| formula | case | theory | remark | activation energy of non-dissociative desorption at 400 °C (Arrhenius) [eV] | log10 of the molecular desorption rate constant in s⁻¹ at 250 °C | log10 of the molecular desorption rate constant in s⁻¹ at 400 °C | log10 of the molecular desorption rate constant in s⁻¹ at 550 °C |
|---|---|---|---|---|---|---|---|
| amorphous SiO₂ surface with an OH density of 4.1 nm⁻² | MoO2Cl2 adsorbed on a full inhibitor layer of (dimethylamino)dimethyl(octyl)silane (bound by SiMe2(nOct)(NMe2) + H* → SiC10H23* + C2H7N; 2.8 per nm²), 1.45 nm² cell | transition-state theory on HSE06-D3(BJ)//r²SCAN+rVV10 | not checked against measurements; one patch of a glass that a learned potential made; the slab has a lower form; with estimated vibrations | 0.66 | 10.1 | 11.5 | 12.4 |